Calculated properties

Compound & Symmetry & System & Functional & Remark & Result \\
\hline
BeSeO$_4$ & #82 & (1 0 0) slab & r²SCAN & - & surface energy 0.5 J/m2 \\
Au$_2$GaSi$_2$ & #11 & - & r²SCAN & - & volume 19 Å³/atom \\
Co$_2$RhGa$_4$ & #139 & (1 1 2) slab & r²SCAN & - & surface energy 1.4 J/m2 \\
cubic AlN & #216 & - & the relaxation of a second structure type (r2SCAN+rVV10) & - & computed change of the functional's gap to the rock-salt form 1.63 eV; change of volume to the rock-salt form -21.1 % \\
Cd$_8$O$_7$Te & #225 & - & r²SCAN & - & net magnetic moment 0.0 μB/atom \\
Y$_3$NTe$_3$ & #44 & - & r2SCAN+rVV10 & - & bulk modulus 50 GPa \\
ScSi$_2$O$_6$ & #15 & - & r²SCAN & the magnetic order is undecided & net magnetic moment 0.1 μB/atom \\
Ti2Mo3Al5 & R-3m & - & r²SCAN & - & net magnetic moment 0.0 μB/atom \\
SrY2Te4 & C2/m & - & r2SCAN+rVV10 & - & bulk modulus 29 GPa \\
CaAl$_2$P$_2$Te & #160 & - & AFQMC on cohesion (with the RPA's size correction) & - & cohesive energy by AFQMC 3.96 eV per atom; share of the cohesive energy that comes from correlation 39 % \\
LaNbO & #129 & - & r²SCAN & - & density 7.57 g/cm³; energy above competing phases 155 meV/atom; cohesive energy 6.29 eV/atom; states at Fermi level 0.52 per eV per atom \\
Ni7Fe10O24 & P-1 & - & r²SCAN & - & volume 10 Å³/atom \\
Y2Mn2O5 & Pnma & - & r2SCAN+U & - & largest atomic moment 4.14 μB; magnetisation 0.00 T; lead of parallel spins over the best other order -43 meV per magnetic atom \\
In$_2$TeO$_6$ & #150 & treated as non-magnetic & r²SCAN & - & volume 12 Å³/atom \\
SbAsS$_3$ & #14 & start: r²SCAN & G0W0 from r2SCAN & - & least direct gap by G0W0 from r2SCAN 3.18 eV; excess of the least direct gap over the band gap by G0W0 from r2SCAN 0.16 eV \\
BaZn$_2$S$_3$ & #31 & - & r²SCAN & - & volume 24 Å³/atom \\
ScSn$_2$Bi$_3$ & #160 & - & r2SCAN+rVV10 & - & density 7.64 g/cm³; energy above competing phases 178 meV/atom; cohesive energy 3.24 eV/atom; states at Fermi level 0.17 per eV per atom \\
Zr$_3$Co$_3$GaSi$_2$ & #189 & - & r²SCAN & - & volume 15 Å³/atom \\
cubic perovskite PbTiO$_3$ & - & (1 0 0) slab & r²SCAN & - & surface energy 0.8 J/m2 \\
TiV6CrRu8 & Pm-3m & - & r²SCAN & - & shear modulus 109 GPa; Young's modulus 283 GPa \\
Pb3Os2O8 & P2/m & - & HSE06 & - & computed band gap 1.6 eV \\
NiTeO$_4$ & #18 & - & r2SCAN+U & - & density 6.44 g/cm³; energy above competing phases 69 meV/atom \\
K$_4$CdSbAs & #160 & - & r²SCAN & - & volume 42 Å³/atom \\
LaTaON2 & Imma & (101) surface & r2SCAN+rVV10 & - & surface energy 1.7 J/m2 \\
CoSc$_2$VN$_4$ & #2 & - & r²SCAN & - & formation energy -1.3 eV/atom \\
Cs$_5$Au$_6$ & #123 & - & r²SCAN & - & net magnetic moment 0.0 μB/atom \\
Pd$_2$Cu$_{12}$Bi$_3$ & #5 & treated as non-magnetic & r2SCAN+rVV10 & - & density 10.11 g/cm³; cohesive energy 3.87 eV/atom; states at Fermi level 0.347 per eV per atom \\
La$_5$Al$_{12}$ & #47 & - & r²SCAN & - & shear modulus 46 GPa; Young's modulus 113 GPa \\
Fe9BeAl17 & I4mm & - & r²SCAN & - & density 4.68 g/cm³; energy above competing phases 73 meV/atom; cohesive energy 4.14 eV/atom; states at Fermi level 0.20 per eV per atom \\
Al2RuVO6 & R3 & - & r2SCAN+U & - & net magnetic moment 0.0 μB/atom \\
Ru2AgGe & Amm2 & - & r²SCAN & the magnetic order is undecided & net magnetic moment 0.0 μB/atom \\
Cr6Ga3CN2 & P6322 & - & PBEsol+DMFT at 600 K with a fixed double counting, paramagnetic & - & paramagnet's gap by DMFT 0.0 eV; mass enhancement by DMFT 3.08; electronic heat capacity coefficient γ by DMFT, per formula unit 113.1 mJ/(mol K²); instantaneous local moment by DMFT 2.46 μB; lasting local moment by DMFT 1.51 μB \\